First-principles data

Calculations on the ligand redistribution WH2Cl3(g) + BH3(g) → WH3Cl2(g) + BH2Cl(g) with CCSD(T)//ωB97X-D3(BJ) (remark: not checked against measurements; a structure keeps a stray imaginary mode; strong spin-orbit coupling is left out) yield a reaction enthalpy ΔHr (298 K) of 7.3 kJ/mol.

With r2SCAN+rVV10, we obtain for a Si atom (in SiH3; bonded to 3 H, and to O of the surface) of the adsorbed product of the step O-H* + SiH3(NiPr2) → O-SiH3* + HNiPr2 on (0001) surface of α-quartz (SiO2) with 9.7 geminal silanol groups per nm² (areal coverage of 0.70 per square nanometer) (remark: the product may have lower forms) a bond length d(Si-H) of 1.48 Å, a r(Si_ads–O_surf) of 1.66 Å and a vertical distance above the highest heavy atom of the adsorbate-free surface of 1.6 Å.

Calculations on gaseous Mo(CO)4(py) (name: tetracarbonyl(pyridine)molybdenum) with binary-encounter-Bethe (BEB) theory on Hartree-Fock orbitals with an ωB97M-V threshold (remark: not checked against measurements) yield an ionization rate constant Kiz for Maxwellian electrons at Te = 2 eV of 1.5e-15 m³/s, an ionization rate constant Kiz for Maxwellian electrons at Te = 3 eV of 8.2e-15 m³/s, an ionization rate constant Kiz for Maxwellian electrons at Te = 5 eV of 4e-14 m³/s and an ionization rate constant Kiz for Maxwellian electrons at Te = 10 eV of 1.9e-13 m³/s.

Calculations on a V_O-Y_Hf pair in monoclinic hafnia (at the O site with 3 Hf neighbors (average distance 2.08 Å), spin moment 0 μB in the +1 charge state and 1 μB in the 0 charge state, with the 0 charge state in a metastable structure) with DD-r2SCAN (remark: such values missed their lab check) yield a Franck–Condon energy EFC in final charge state +1, from the ground-state geometry of initial charge state 0 of 1.33 eV, a Huang–Rhys factor on the q = +1 potential energy surface, starting from the q = 0 structure of 42, an effective phonon frequency ħΩ for charge state +1 in the +1/0 configuration coordinate diagram of 27 meV, a Franck–Condon energy EFC in final charge state 0, from the ground-state geometry of initial charge state +1 of 1.36 eV, a Huang–Rhys factor on the q = 0 potential energy surface, starting from the q = +1 structure of 41 and an effective phonon frequency ħΩ for charge state 0 in the +1/0 configuration coordinate diagram of 29 meV.

With PBEsol at r2SCAN's lattice, we obtain for a V_O-N_O pair in copper(I) oxide in Pn-3m (charge -1, Cs but nearly C3v symmetry, local vibrational mode: the 3rd highest of 3) (remark: its lab check passed, but had no case like this; the structure may be metastable in r2SCAN) a harmonic vibrational frequency of 680 cm⁻¹.

Calculations on a Zr_Al-N_O pair in α-aluminum oxide (charge -1, spin 1/2, about C1 symmetry, nucleus: Zr with 1 N at 2.06 Å and 5 O at 2.07 to 2.22 Å, part of the defect and with the most spin) with HSE (remark: not checked against measurements; the sign means little, as η is near 1) yield a ⁹¹Zr quadrupole coupling constant CQ of -24.2 MHz and an asymmetry parameter η of 0.97.

Calculations on migration of the complex of substitutional Cu and a vacancy on Al sites along the Σ3 (112) symmetric tilt grain boundary about [1-10] in CsCl-structured IrAl with GGA-PBEsol (remark: not checked against measurements) yield an Em along [1-10] of 2.51 eV, an Em along [11-1] of 3.27 eV, a migration barrier along the easiest direction, referenced to bulk of -0.04 eV and a migration barrier in the easiest direction minus the bulk's, plus the segregation energy of 0.45 eV.

Calculations on the reaction AlCl3* → AlCl2* + Cl* on Ir(111) precovered with 4.8 AlCl per nm² (1.03 nm² cell) with RPBE//rev-vdW-DF2 yield a reverse barrier referenced to the products adsorbed separately of 0.31 eV, an apparent activation energy relative to the gas-phase reactant of -0.15 eV and a ΔEa,app (covered − clean), with gas-phase reference states of 0.31 eV.

Calculations on an O atom (bonded to 2 In and 2 Zn at 1.98 to 2.27 Å) in amorphous In-Zn mixed oxide with a molar In-to-Zn ratio of 1:1 (defect-free quenched configuration #6) with r²SCAN (remark: such values missed their lab check; a learned potential made the glass) yield a ¹⁷O quadrupolar coupling constant C_Q of -1.93 MHz and an electric field gradient asymmetry parameter of 0.64.

Calculations on the reaction between HF and Al(OH)2(NHAlF2(H2O))(H2O) in water yielding Al(OH)2(NH2)(H2O) and AlF3(H2O) (1 M in pure H2O, no dissociation, no explicit solvent waters) with ωB97M-V/C-PCM//B3LYP-D4 (remark: checked against only a few measurements) yield a Gibbs free energy of reaction at 25 °C of -73.0 kJ/mol.

Calculations on a C vacancy with added 4 H near the interface of nitrided SiO2 on the polar faces of 4H-SiC (3.8 Å into the 4H-SiC from interface 1, the Si face, (0001), of 4H-SiC against nitrided SiO2) with HISS (remark: one site in one model; not checked against measurements) yield a ΔE_rxn of passivation by atom exchange with molecular H2 (< 0 if exothermic, mid-gap Fermi level in 4H-SiC) of -0.60 eV.

Calculations on a Ti_Mg-Sc_Mg pair in B1 magnesia (charge +1, spin 1, about C2v symmetry, nucleus: O with 4 Mg at 2.07 to 2.16 Å, 1 Sc at 2.11 Å and 1 Ti at 2.15 Å, 2.15 Å from the atom with the most spin, mean of 2 alike) with r2SCAN on HSE06 geometries (remark: in a test radical the isotropic part was over 25% off the all-electron value) yield an isotropic hyperfine parameter a for ¹⁷O of -0.73 MHz and an anisotropic part b of the ¹⁷O hyperfine interaction (A∥ = a_iso + 2b) of 1.74 MHz.

With r2SCAN+rVV10 + harmonic transition-state theory on rescaled r2SCAN geometries and vibrations, we obtain for diffusion of interstitial Br in platinum in Fm-3m (in 1 bar HBr + 1 bar H2, dilute limit assumed, compound phases excluded) (remark: not checked against measurements; run without spin, though r2SCAN would give the crystal moments; the small cell strains the interstitial, raising its energy; the small cell strains the saddle, raising its energy) a common logarithm of the permeability coefficient in atoms per metre per second at 100 °C of -88.8, a common logarithm of the permeability coefficient in atoms per metre per second at 400 °C of -41.7 and a common logarithm of the permeability coefficient in atoms per metre per second at 800 °C of -19.7.

With HSE06 (partly with r2SCAN force constants) + T-matrix and Boltzmann transport, we obtain for Au_i in zinc-blende indium(III) phosphide in F-43m (charge state +1, free-carrier scattering neglected, defect concentration 1 × 10²⁰ cm⁻³) (remark: the same calculation in r2SCAN missed its lab check on dopants that give free carriers; the defect's scattering is probably a little low; rough, as an atom is too loosely held to be harmonic) a mode-averaged phonon-defect scattering rate at 0.5 THz with only the interatomic force constants (IFCs) perturbed of 0.053 ns⁻¹, a mode-averaged phonon-defect scattering rate at 1 THz with only the interatomic force constants (IFCs) perturbed of 2.0 ns⁻¹, a mode-averaged phonon-defect scattering rate at 1.5 THz with only the interatomic force constants (IFCs) perturbed of 69 ns⁻¹, a mode-averaged phonon-defect scattering rate at 2 THz with only the interatomic force constants (IFCs) perturbed of 74 ns⁻¹ and a mode-averaged phonon-defect scattering rate at 3 THz with only the interatomic force constants (IFCs) perturbed of 75 ns⁻¹.

Calculations on the intermediate formed in water when H2F3⁻ cleaves the Si-N bond of SiH(OH)2-NHSiH3 (cluster model of Si3N4) (3 further explicit waters, etchant at 1 mol/L, associative path; at this point: adduct) with B3LYP-D4/C-PCM yield a d(Si–N) for the bond to the leaving group of 2.157 Å, a Si–F bond distance (new bond) of 1.697 Å and a bond angle between the newly attached and departing groups of 174 °.

With HSE, we obtain for a Sr_Hf-Sc_Hf pair in HZO in Pc (polar orthorhombic phase, Hf and Zr in alternate (001) planes, charge 0, spin 1/2, about C1 symmetry, nucleus: Zr with 7 O at 2.02 to 2.32 Å, 2.12 Å from the atom with the most spin) (remark: a lower, rearranged state exists; the isotropic part is numerically unsure by about 3 MHz; the isotropic part lacks core polarization) an isotropic component of the ⁹¹Zr hyperfine tensor of 15.0 MHz.

With harmonic transition-state theory on RPBE//rev-vdW-DF2, we obtain for the reaction Rh(MeCp)(chd)* → Rh(MeCp)* + chd* on Rh(111) precovered with 7.6 CO per nm² (1.57 nm² cell, chd: 1,3-cyclohexadiene) (remark: the barrier may be too high, as the path starts above the reactants' lowest state; any barrier to entering the layer is left out; may be too fast, as any rise to the separated fragments isn't counted) a log10(reaction probability per collision from the gas) at 300 °C, site blocking by the layer ignored of -26.7.

Calculations on S_Zn in zinc-blende ZnS in F-43m (most favourable atomic arrangement for each defect charge) with HSE (remark: not checked against measurements) yield a lowest principal value of the defect elastic dipole, q = -1, Fermi energy at the valence-band maximum (expansion positive) of 3.5 eV, an intermediate principal value of the elastic dipole tensor (positive = expansive) for charge state -1, Fermi level at the VBM of 4.5 eV and a largest principal value of the elastic dipole tensor in charge state -1 with the Fermi level at the VBM (positive for lattice expansion) of 8.1 eV.

Calculations on an In atom (bonded to 5 O; 2.59 Å from the defect) at an O vacancy holding two H (charge 0; as two H on metals; the missing O was bonded to 2 In and 2 Ga; nearest metals Ga at 2.2 Å, In at 2.3 Å, In at 2.4 Å, Ga at 2.5 Å and In at 3.4 Å) in amorphous oxide with a metal composition of In:Ga:Zn = 2:3:1 with HSE06 on r2SCAN geometries (remark: such values missed their lab check, which had only other elements; a learned potential made the glass) yield a C_Q (e²qQ/h) of ¹¹⁵In of 319 MHz.

Calculations on an O atom (bonded to 1 In and 3 Zn; 2.80 Å from the defect) at an O vacancy holding one H (charge -1; as H on metal; the missing O was bonded to 3 In and 1 Zn; nearest metals In at 1.7 Å, Zn at 1.7 Å, In at 2.1 Å, In at 2.5 Å and Ga at 3.6 Å) in InGaZnO4 in the amorphous phase with r²SCAN (remark: not checked against measurements; a learned potential made the glass; it may ionize in a larger cell; metals trap two of the electrons, and in HSE06 such forms are almost never as stable as charge +1; without the cell's charged background, about 0.2 eV higher per unit of positive charge; with the core hole its sign may differ) yield an initial-state oxygen 1s core-electron binding energy minus its mean value in the film without defects of -0.34 eV and an initial-state chemical shift of the O 1s XPS binding energy from the same atom's defect-free value of -0.23 eV.

Calculations on a Zn atom (bonded to 4 O; 3.60 Å from the defect) at interstitial H (charge +1; as a hydroxyl; nearest metals Zn at 2.4 Å, Zn at 2.4 Å, Zn at 2.5 Å, Zn at 2.7 Å and In at 2.7 Å) in amorphous In-Ga-Zn oxide (In:Ga:Zn = 1:1:4) with r²SCAN (remark: not checked against measurements; a learned potential made the glass; without the cell's charged background, about 0.2 eV higher per unit of positive charge; with the core hole its sign may differ) yield an initial-state zinc 1s core-electron binding energy minus its mean value in the film without defects of -0.08 eV and an initial-state chemical shift of the Zn 1s XPS binding energy from the same atom's defect-free value of -0.01 eV.

Calculations on decohesion between adjacent (11-20) planes in zirconium diboride in P6/mmm (AlB2-type crystal, split between atomic layers separated by 1.58 Å, exposing zirconium and boron on each side) with r²SCAN yield a rigid decohesion energy at an opening of 1.4 Å of 5.868 J/m2, a rigid decohesion energy at an opening of 1.9 Å of 6.650 J/m2, a rigid decohesion energy at an opening of 2.6 Å of 7.171 J/m2, a rigid decohesion energy at an opening of 3.6 Å of 7.430 J/m2 and a rigid separation energy in the large-separation limit of 7.510 J/m2.

Calculations on solid Re(C7H11)(CO)3 (C7H11 has SMILES C=C(C)[CH-]C(=C)C) (molecular crystal, space group P21/m, 2 formula units per primitive cell, hypothetical packing copied from the Mn analogue) with rev-vdW-DF2 (remark: this method missed its lab check on differences between like compounds; melting and decomposition are ignored; this method overstates metal-organics' vapor pressures, on average over tenfold; this functional's sublimation energies depend on the pseudopotentials) yield a log10 VP (Pa, 25 °C) of -0.3, a log10 VP (Pa, 75 °C) of 2.0, a log10 VP (Pa, 125 °C) of 3.7 and a sublimation point at 1 Torr of 351 K.

Calculations on low-k OSG Si-O scission by HF with H3PO4 (aqueous, cluster model Si(OSiH3)(CH3)2-OSiH3) (associative reaction path, 1 M etchant as a preformed complex, 3 added explicit waters) with ωB97M-V/SMD//B3LYP-D4 (remark: this method missed its lab check) yield a G(reactant complex) − G(separated reactants) at 25 °C of 31.4 kJ/mol, a Gibbs energy of activation for TS1 measured from the separated reactants (Si-F formation and H transfer, 25 °C) of 83.8 kJ/mol, a Gibbs free energy change for forming the intermediate adduct from the separated reactants at 25 °C of 82.4 kJ/mol and a ΔG of the product complex vs. separated reactants (25 °C) of 12.8 kJ/mol.

With RPBE, we obtain for diffusive transport of bismuth in the bulk of copper (remark: the same calculation in r2SCAN missed its lab check) an Em of the Bi–vacancy complex on Cu sites of 0.78 eV.

Calculations on a C atom (in C12H10Co2O6; bonded to O and Co; one of 5 alike) of reacted dicobalt hexacarbonyl tert-butylacetylene (rearranged) on O(2×1)/Mo(110) with threefold-hollow adsorption at θ_O = 0.5 (areal coverage of 0.55 per square nanometer) with PBEsol ΔSCF on r2SCAN+rVV10 geometries (remark: not checked against measurements; other products may be lower) yield a core-level C 1s binding-energy shift (relative to C bonded to O and Co in gaseous CCTBA, a mean over 6 such atoms, after adding the adsorbate-free surface's work function) of -1.36 eV.

With TASK on r2SCAN geometries, we obtain for AlP (F-43m) at a substitutional C doping level of 7.6×10²⁰ cm⁻³ (P-site dopant fraction x = 3.12%) (periodic dopants in charge state q = 0, undoped lattice parameters from r2SCAN, w/o SOC) (remark: not checked against measurements) a Fermi energy below the valence band edge for jellium doping of the pure host to the same hole density of 0.132 eV.

With r2SCAN+rVV10, we obtain for rock salt Zn0.67Mg0.33O with Hf on 4.17% of the cation sites and compensating vacancies on 4.17% of the cation sites (stress-free, one quasi-random Zn28Mg16Hf2O48 cell) an effective CN of Zn of 5.7, a mean bond length around Zn of 2.112 Å, an effective CN of Mg of 5.9, a mean bond length around Mg of 2.105 Å, an effective CN of Hf of 5.8 and a mean bond length around Hf of 2.088 Å.

Calculations on the first transition state in the aqueous cleavage of the Si-N bond of SiF3-NHSiH3 (a cluster model of silicon nitride) by HF2⁻ (4 further explicit waters, etchant at 1 mol/L, associative path; at this point: Si-F forms and H transfer) with ωB97M-V/SMD//B3LYP-D4 yield a Wiberg bond index of the Si–N bond to the leaving group of 0.84, a charge of the central Si in Knizia's intrinsic atomic orbital scheme of 2.03 e, an IAO atomic charge on the departing N atom of -1.21 e and a bond order (Wiberg) of the nascent Si–F bond of 0.15.

With B2GP-PLYP-D3(BJ)//ωB97X-D3(BJ), we obtain for gaseous BMe2(SiMe3) (name: dimethyl(trimethylsilyl)borane) (remark: not checked against measurements; more diffuse functions might bind the anion more; the ion is at best metastable) an electron affinity (adiabatic) of -0.12 eV and a vertical detachment energy of the anion of 0.20 eV.

Calculations on the reaction AlH(CH3)2* → Al(CH3)2* + H* on Al/Co-terminated CoAl(110) precovered with 14.3 Al per nm² (0.91 nm² cell) with RPBE//rev-vdW-DF2 (remark: it may split as it lands) yield a forward activation barrier from the adsorbed reactant of 0.17 eV.

With binary-encounter-Bethe (BEB) theory on G0W0 levels//ωB97X-D3(BJ), we obtain for gaseous C4F10 (name: decafluorobutane) (remark: not checked against measurements) a total cross section for ionization by electron impact at 15 eV of 0.0523 Å², a total cross section for ionization by electron impact at 20 eV of 1.41 Å², a total cross section for ionization by electron impact at 30 eV of 6.25 Å², a total cross section for ionization by electron impact at 50 eV of 12.3 Å², a total cross section for ionization by electron impact at 70 eV of 15.2 Å² and a total cross section for ionization by electron impact at 100 eV of 16.7 Å².